First-principles data

| Compound | Symmetry | Functional | Result |
|---|---|---|---|
| LuMgAl | Imma | PBE | net moment 0.0 μB/atom |
| (H3O)H3SCl2 | Pm | r2SCAN+D4 | energy above competing phases 13 meV/atom |